Calculated properties

amorphous HfO<sub>2</sub> with 6.7 OH/nm², reaction Ru(tmm)(CO)3 → Ru(tmm)(CO)2* + CO (Ru(tmm)(CO)3 = tricarbonyl(trimethylenemethane)ruthenium), 1.19 nm² supercell
functional: optB88-vdW//r2SCAN+rVV10
remark: not checked against measurements; one patch of a glass that a learned potential made
reaction energy to the adsorbed products, relative to the separated reactants: 0.23 eV
reaction energy from the separated reactants to the separated products: 0.62 eV
by-product desorption energy: 0.39 eV

an adatom of Bi on free-standing monolayer 1T-HfSe2
functional: HSE06
remark: not checked against measurements
formation energy for q = 0 with μ_Bi = E(bulk Bi): 2.15 eV

gallium phosphide (space group P6<sub>3</sub>mc, hexagonal), four-layer cubic inclusion on (0001), for the pair of interfaces, repeat distance 57 Å
functional: r²SCAN
remark: not checked against measurements; a shift away from the gap comes only from the repetition
calculated bandgap narrowing: -0.022 eV
valence-band offset relative to the perfect crystal (positive when the edge is higher): -0.010 eV
conduction-band-edge shift with respect to the defect-free crystal, ΔE<sub>CBM</sub>: 0.012 eV

glassy InGaZnO<sub>4</sub>, O atom (bonded to 2 Ga and 1 Zn; 2.59 Å from the defect) at interstitial H (charge -1; as H on metal; nearest metals In at 1.9 Å, In at 2.2 Å, Ga at 2.6 Å, Ga at 2.6 Å and Zn at 2.8 Å)
functional: r²SCAN
remark: not checked against measurements; a learned potential made the glass; usually not the lowest form at this charge; without the cell's charged background, about 0.2 eV higher per unit of positive charge; with the core hole its sign may differ
initial-state O 1s core-level shift (CLS) from the mean O binding energy in the defect-free film: 0.34 eV
defect-induced initial-state shift in the O 1s binding energy of the same atom: -0.13 eV

(010)-oriented monoclinic HfO<sub>2</sub> between two (001)-oriented TiN electrodes, model's 10 O atoms bonded to two Hf and one Ti in the monoclinic HfO2(010) in a stack
functional: PBEsol on r2SCAN geometries
remark: atoms' shifts narrowly missed their lab check; one small model of the interface; the stack has a lower, rebuilt form; the shift's zero is unsure by a few tenths of an eV
mean O 1s core-electron binding energy (CEBE) shift in the initial-state picture, relative to the mean CEBE 3–5.5 Å from the metal in monoclinic HfO<sub>2</sub>(010): -0.23 eV
minimum O 1s initial-state CLS relative to the average binding energy 3 to 5.5 Å from the metal in m-HfO<sub>2</sub>(010): -0.64 eV
maximum initial-state O 1s core-level shift relative to the mean line in monoclinic HfO<sub>2</sub>(010) at 3 to 5.5 Å from the metal: -0.01 eV

Sb single atom + V_S(top) + V_S(bottom), same column, in free-standing 1H-TaS<sub>2</sub> monolayer, adsorption geometry, 46-atom sheet under periodic boundary conditions
functional: rev-vdW-DF2
work function of the atom-bearing side: 5.88 eV

adsorbed NO on Rh(111)
functional: optB88-vdW//rev-vdW-DF2
remark: the same calculation in rev-vdW-DF2 missed its lab check on binding energies
harmonic free energy of adsorption at 10 Pa and 200 °C: -1.36 eV
harmonic free energy of adsorption at 10 Pa and 300 °C: -1.10 eV
harmonic free energy of adsorption at 10 Pa and 400 °C: -0.86 eV

bare (0001)-oriented ruthenium surface, S atom (bonded to 2 H, and to 2 Ru of the surface) of intact adsorbed H2S, 0.99 nm⁻² coverage
functional: PBEsol ΔSCF on r2SCAN+rVV10 geometries
remark: not checked against measurements; at best metastable, as a reacted form is lower
S 2p3/2 chemical shift from sulfur bonded to 2 H in the free H<sub>2</sub>S molecule, vacuum-referenced by adding the adsorbate-free surface's work function: -0.87 eV

dissociation of adsorbed CH<sub>2</sub>C(O)CHN(CH<sub>2</sub>)CH<sub>2</sub>O into adsorbed CH<sub>2</sub>N(CH<sub>2</sub>)CHC(CH<sub>2</sub>)O and O on Cu(111)
functional: RPBE//rev-vdW-DF2
remark: not checked against measurements
ΔE<sub>r</sub> (each adsorbed species calculated separately): 0.57 eV

amorphous multicomponent oxide with In, Ga and Zn cations in a mole ratio of 2:1:2, Zn atom (with a share of the trapped electrons; neighbours O at 2.01 and 2.02 Å; nearest metal In at 2.87 Å; 1.52 Å from the defect) at an O vacancy (charge 0; the missing O was bonded to 2 In, 1 Ga and 1 Zn; nearest metals Zn at 1.5 Å, In at 1.9 Å, Ga at 2.5 Å, In at 2.6 Å and Zn at 3.1 Å)
functional: r²SCAN
remark: such values missed their lab check; a learned potential made the glass
⁶⁷Zn quadrupole coupling C_Q (eQV_zz/h): 36.5 MHz
quadrupolar asymmetry: 0.25

TaN(100) (cubic, clean, distorted), Si atom (bonded to 3 C and Cl) of intact adsorbed SiMe3Cl, 0.65 nm⁻² coverage
functional: r2SCAN ΔSCF on r2SCAN+rVV10 geometries
remark: not checked against measurements; the thin slab distorts; the surface is metastable, as it has a lower form; the slab is probably too thin, so it may be 0.4 eV off; at best metastable, as a reacted form is lower
initial-state part of the Si 2p3/2 shift (relative to Si bonded to 3 C and Cl in gaseous SiMe3Cl, after adding the adsorbate-free surface's work function): 1.13 eV

titanium monosilicide (space group Pnma, orthorhombic), Si self-interstitial (Si<sub>i</sub>)
functional: RPBE + transition-state theory with r2SCAN vibrations
remark: the same calculation in r2SCAN missed its lab check on diffusion in compounds
log10 of the defect diffusion coefficient along the a axis in cm²/s at 300 °C: -7.4

a regular Al-O bond near the interface of amorphous ZrO2 on amorphous Al2O3, 1.0 Å into the amorphous Al2O3 from interface 1, total charge 0, reaction: Al-O + H2 → Al-H + H-O
functional: HSE06
remark: one path at one site in one model; not checked against measurements
initial-state energy relative to the isolated neutral site and gas-phase H<sub>2</sub>: 1.85 eV
saddle-point energy relative to the neutral site and H<sub>2</sub> at infinite separation: 2.13 eV
final-state energy, E<sub>FS</sub>, with the bare neutral site and H<sub>2</sub> in the gas phase as the energy zero: 1.76 eV

the 180° domain wall on (21-30) in wurtzite SiC, an IDB* with a kink every 2½ cells, whose step moves those kinks, at -2% biaxial strain across the polar axis
functional: LDA on r2SCAN+rVV10 geometries
remark: not checked against measurements
areal energy density of the domain wall: 616.6 mJ/m²
ΔE‡ for a one-step displacement of the whole domain wall, per wall area: 410.6 mJ/m²

Ir (space group Fm-3m), in tension along [110], other stresses relaxed
functional: r²SCAN
minimum phonon frequency over q-points commensurate with a small supercell at a tensile strain of 5% (excluding acoustic modes at Γ, imaginary given as negative): 2.03 THz
minimum phonon frequency over q-points commensurate with a small supercell at a tensile strain of 7.5% (excluding acoustic modes at Γ, imaginary given as negative): -0.14 THz

amorphous Al2O3 with 7.2 F per nm², S atom (bonded to 2 H, and to Al of the surface; donating an H bond to F) of intact adsorbed H2S, coverage 0.90 per nm²
functional: r2SCAN+rVV10
remark: one small patch, and a learned potential made the glass; the surface is metastable, as it has a lower form; a bond of the surface opens
smallest bond length d(S–H): 1.34 angstrom
maximum S–H bond length: 1.36 angstrom
length of the S-Al bond to the substrate: 2.49 angstrom
H···A contact length of the donated hydrogen bond (A = F): 2.05 angstrom
z coordinate relative to the highest non-hydrogen atom of the slab without adsorbate: 0.6 angstrom